Computed values

* Si dangling bond back-bonded to three O atoms near the SiO₂/Si(001) interface, 3.1 Å into the amorphous SiO2 from interface 1, total charge 0, reaction: Si-F + H2O → Si-OH + HF: r2SCAN+rVV10 (remark: one path at one site in one model; not checked against measurements) relative energy of the initial configuration (zero: neutral passivated defect alone + gaseous H₂O) -0.55 eV, transition state (TS) energy with the non-interacting neutral passivated defect and H₂O gas molecule as the reference 0.90 eV, energy of the final configuration relative to an isolated uncharged passivated centre and one H₂O molecule in vacuum -0.13 eV